Calculated properties

Task: estimate the detailed balance with unit sticking on r²SCAN+rVV10//rev-vdW-DF2 result for HN(CH3)2 adsorbed on Si-terminated TaSi2(10-12) (remark: the same calculation in rev-vdW-DF2 missed its lab check on binding energies).
Answer: log10(k_des/s⁻¹) at 200 °C 4.0, log10(k_des/s⁻¹) at 300 °C 6.1 and log10(k_des/s⁻¹) at 400 °C 7.6

Q: What does HSE06 (relaxed in HSE06) give for V_O in amorphous In-Ga-Zn-O (In:Ga:Zn = 3:1:2 at. ratio) (simulation cell of 168 atoms, sample ID 7, Fermi level at the conduction band bottom, energies vs. ½O2) (remark: a learned potential made the glass; not checked against measurements)?
A: The combined formation (lowest) and long-range migration energy, E_f + Eb, in the +2 charge state is 3.14 eV.

Q: What does transition-state theory on ωB97M-V//r²SCAN+rVV10 give for the reaction O-H* + Hf(MeCp)2Me(OMe) → O-Hf(MeCp)2(OMe)* + CH4 (Hf(MeCp)2Me(OMe) = methoxo(methyl)bis(methylcyclopentadienyl)hafnium) at a full inhibitor layer of (dimethylamino)trimethylsilane (bound by SiMe3(NMe2) + H* → SiC3H9* + C2H7N; 2.8 per nm²) on amorphous SiO2 with 4.1 OH per 100 Å² of surface (surface cell area 1.45 nm², p = 10 Pa) (remark: not checked against measurements; a structure isn't fully relaxed; from a constrained structure, not a true saddle; one patch of a glass that a learned potential made; the final products' energy is unknown; the slab has a lower form; with estimated vibrations)?
A: The lg(r_net / s⁻¹) per site, competing pathways excluded, T = 150 °C is -33.3, the lg(r_net / s⁻¹) per site, competing pathways excluded, T = 250 °C is -27.7 and the lg(r_net / s⁻¹) per site, competing pathways excluded, T = 350 °C is -23.8.

Task: estimate the transition-state theory on optB88-vdW//r²SCAN+rVV10 (no better than guessing on published processes) result for the initial uptake of RuO4 with no inhibitor on bare Ru(0001) versus amorphous HfO2 with 6.7 F per nm² (precursor gas at 10 Pa) (remark: r2SCAN+rVV10 missed its lab check on sticking probabilities; first steps on ideal surfaces, not a film's selectivity; one patch of a glass that a learned potential made; the limits are for a further step that takes 1 s or no time; the slab has a lower form; this approach missed its lab check on selectivity; uptake on Ru(0001) may be too high).
Answer: lower limit of log10 of the uptake rate on Ru(0001) over that on fluorinated HfO2 (150 °C) 13.9, lower limit of log10 of the uptake rate on Ru(0001) over that on fluorinated HfO2 (250 °C) 12.0, lower limit of log10 of the uptake rate on Ru(0001) over that on fluorinated HfO2 (350 °C) 10.8, upper limit of log10 of the uptake rate on Ru(0001) over that on fluorinated HfO2 (150 °C) 23.5, upper limit of log10 of the uptake rate on Ru(0001) over that on fluorinated HfO2 (250 °C) 22.2 and upper limit of log10 of the uptake rate on Ru(0001) over that on fluorinated HfO2 (350 °C) 21.3

Task: estimate the a collision-limit estimate on PBE0-D3(BJ) result for the gas-phase reaction Hf(NEtMe)4 → Hf(NEtMe)3 + NEtMe (remark: not checked against measurements).
Answer: log10 k∞ (s⁻¹), upper bound, 200 °C -20.9, log10 k∞ (s⁻¹), upper bound, 300 °C -13.7 and log10 k∞ (s⁻¹), upper bound, 400 °C -8.6

Task: estimate the r²SCAN+rVV10 with PBEsol's Born charges and ε∞ result for a periodic (100) heterostructure of rutile-structured TiO2 and HfO2 (5 and 1 cation planes in turn, stress-free, space group P2, the ideal rutile cell's axes, single domain at 0 K and fixed strain) (remark: this method missed its lab check; the rutile cell can't hold a distortion that may lower it; functionals disagree on whether it's polar; the cell is polar, so this may be a frozen ferroelectric's response; undoped rutile TiO2 comes out much too soft).
Answer: effective dielectric permittivity across the layers for a field swing of ±1 MV/cm 105, out-of-plane polarisation induced by a field of 1 MV/cm 9.19 μC/cm² and stored energy density at an out-of-plane field of 1 MV/cm 4.60 J/cm³

Q: What does scalar-relativistic LDA give for a two-atom system of uncharged Ne and Hf in free space (different orbitals for different spins, lowest state found) (remark: unlike r2SCAN's)?
A: The N↑ − N↓ at 1.4 Å separation is 2, the N↑ − N↓ at 1.5 Å separation is 2 and the N↑ − N↓ at 1.6 Å separation is 2.

Task: estimate the r²SCAN+rVV10 with spin–orbit coupling result for free-standing monolayer PdSe2 (pentagonal) (remark: such values missed their lab check).
Answer: valence band edge position relative to vacuum -5.61 eV

Task: estimate the r²SCAN+rVV10 result for wurtzite AlN co-doped with Ca (16.7% of cation sites) and Ti (16.7% of cation sites) ((0001) film, 0% epitaxial strain, one Al32Ca8Ti8N48 SQS supercell) (remark: not checked against measurements).
Answer: a-axis lattice parameter 3.250 Å and lattice constant c 5.098 Å

Q: What does ωB97M-V//ωB97X-D3(BJ) give for gaseous MoF2Cl3⁻ (triplet, anion of: trichlorodifluoromolybdenum) (remark: the singlet is spin-contaminated, so the true gap is probably about twice this)?
A: The electronic energy of the singlet state with respect to the triplet state is 0.32 eV.

Q: What does RPBE + defect scattering theory give for interstitial N in TiSi2 (Cmcm) (remark: not checked against measurements; another form has nearly the same energy)?
A: The orientationally averaged specific residual resistivity (dilute limit) is 40.7 μΩ cm per at.%.

Q: What does DFT-r2SCAN give for a Zn atom (bonded to 4 O at 1.97 to 2.00 Å) in amorphous In-Ga-Zn oxide (In:Ga:Zn = 5:1:6) (defect-free, quenched sample 3) (remark: such values missed their lab check; a learned potential made the glass)?
A: The nuclear quadrupole coupling constant C_Q of ⁶⁷Zn is 11.1 MHz and the EFG tensor asymmetry is 0.81.

Q: What does ωB97M(2)//PBE0-D3(BJ) give for the gas-phase reaction YCp2(NEtMe) → YCp2 + NEtMe (remark: not checked against measurements)?
A: The ΔH_diss(298 K) of the bond is 350.6 kJ/mol.

Q: What does PBE0-D3(BJ)//ωB97X-D3(BJ) give for the loss of I⁻ from BHI on gas-phase electron attachment to leave neutral BH (remark: not checked against measurements)?
A: The thermochemical threshold Eth(0 K) is 0.23 eV.

Q: What does CCSD(T)//ωB97X-D3(BJ) give for gaseous In(dmp) (name: (3-dimethylaminopropyl)indium) (remark: not checked against measurements)?
A: The VIE is 6.56 eV and the IP_ad is 6.36 eV.

Q: What does RPBE//rev-vdW-DF2 give for the bond scission of adsorbed CH2NCH2 that gives CH2N* and CH2* on the Si-terminated (111) surface of NiSi2 (remark: not checked against measurements)?
A: The reaction energy with each species adsorbed separately is 0.13 eV.